Calculated properties

Compound  Case  Method  Density of states within about 0.2 eV of the Fermi level [states/eV per atom]
MoRu$_{2}$Al  slab model of the (110) surface, ≈8-Å-thick layer  MVS  0.731